Computed values

r2SCAN gives Cr₈MgGa [P1̄] a Ga–neighbour distance averaged over the 14 closest atoms of 2.688 Å.